Simulation summary

r2SCAN + spin-orbit coupling predicts that electrons in the conduction band of rhombohedral Ba2AuN (R-3m, no. 166) (remark: The undoped crystal's own electrons and holes change the coefficient by 10 μV/K or more up to 10¹⁸ per cm³ at 600 K and up to 10¹⁹ at 900 K, and the second set's often at heavier doping and lower temperature too. Those values hang on the gap, and on giving electrons and holes the same relaxation time. r2SCAN usually makes a gap too narrow. HSE06 gives these bands a gap of 0.93 eV) has a Seebeck coefficient (1e+18 cm⁻³ doping, 300 K) of -429 uV/K, a Seebeck coefficient (1e+19 cm⁻³ doping, 300 K) of -237 uV/K, a Seebeck coefficient (1e+20 cm⁻³ doping, 300 K) of -86 uV/K and a Seebeck coefficient (1e+21 cm⁻³ doping, 300 K) of -29 uV/K. r2SCAN + spin-orbit coupling gives electrons in the conduction band of rhombohedral BaSb2B2O7 (R32, no. 155) a Seebeck coefficient (1e+18 cm⁻³ doping, 300 K) of -592 uV/K, a Seebeck coefficient (1e+19 cm⁻³ doping, 300 K) of -394 uV/K, a Seebeck coefficient (1e+20 cm⁻³ doping, 300 K) of -196 uV/K and a Seebeck coefficient (1e+21 cm⁻³ doping, 300 K) of -38 uV/K. r2SCAN + spin-orbit coupling gives holes in RbScO2 (R-3m) a Seebeck coefficient (1e+18 cm⁻³ doping, 300 K) of 767 uV/K, a Seebeck coefficient (1e+19 cm⁻³ doping, 300 K) of 568 uV/K, a Seebeck coefficient (1e+20 cm⁻³ doping, 300 K) of 372 uV/K and a Seebeck coefficient (1e+21 cm⁻³ doping, 300 K) of 188 uV/K. r2SCAN + spin-orbit coupling predicts that electrons in the conduction band of monoclinic ordered Mg0.25Zn0.75O (Cm, no. 8) has a Seebeck coefficient (1e+18 cm⁻³ doping, 300 K) of -316 uV/K, a Seebeck coefficient (1e+19 cm⁻³ doping, 300 K) of -138 uV/K and a Seebeck coefficient (1e+20 cm⁻³ doping, 300 K) of -38 uV/K. r2SCAN + spin-orbit coupling predicts that electrons in NaLi3Si6 (Pnma) (remark: The undoped crystal's own electrons and holes change the coefficient by 10 μV/K or more up to 10¹⁸ per cm³ at 300 K, up to 10¹⁹ at 600 K and up to 10²⁰ at 900 K, and the second set's often at heavier doping and lower temperature too. Those values hang on the gap, and on giving electrons and holes the same relaxation time. r2SCAN usually makes a gap too narrow. HSE06 gives these bands a gap of 0.47 eV) has a Seebeck coefficient (1e+18 cm⁻³ doping, 300 K) of -499 uV/K, a Seebeck coefficient (1e+19 cm⁻³ doping, 300 K) of -376 uV/K, a Seebeck coefficient (1e+20 cm⁻³ doping, 300 K) of -184 uV/K and a Seebeck coefficient (1e+21 cm⁻³ doping, 300 K) of -49 uV/K. r2SCAN + spin-orbit coupling gives electrons in Ag4SiO4 (P42/n) (remark: The undoped crystal's own electrons and holes change the coefficient by 10 μV/K or more up to 10¹⁸ per cm³ at 900 K, and the second set's often at heavier doping and lower temperature too. Those values hang on the gap, and on giving electrons and holes the same relaxation time. r2SCAN usually makes a gap too narrow. HSE06 gives these bands a gap of 1.84 eV) a Seebeck coefficient (1e+18 cm⁻³ doping, 300 K) of -474 uV/K, a Seebeck coefficient (1e+19 cm⁻³ doping, 300 K) of -279 uV/K, a Seebeck coefficient (1e+20 cm⁻³ doping, 300 K) of -110 uV/K and a Seebeck coefficient (1e+21 cm⁻³ doping, 300 K) of -29 uV/K. r2SCAN + spin-orbit coupling predicts that free holes in orthorhombic NbSbO4 (Pnna, no. 52) has a Seebeck coefficient (1e+18 cm⁻³ doping, 300 K) of 686 uV/K, a Seebeck coefficient (1e+19 cm⁻³ doping, 300 K) of 487 uV/K, a Seebeck coefficient (1e+20 cm⁻³ doping, 300 K) of 290 uV/K and a Seebeck coefficient (1e+21 cm⁻³ doping, 300 K) of 99 uV/K. HSE06 + spin-orbit coupling predicts that electrons in the conduction band of orthorhombic Ag2SiTe3 (Cmc2_1, no. 36) has a Seebeck coefficient (1e+18 cm⁻³ doping, 300 K) of -377 uV/K, a Seebeck coefficient (1e+19 cm⁻³ doping, 300 K) of -230 uV/K, a Seebeck coefficient (1e+20 cm⁻³ doping, 300 K) of -138 uV/K and a Seebeck coefficient (1e+21 cm⁻³ doping, 300 K) of -44 uV/K.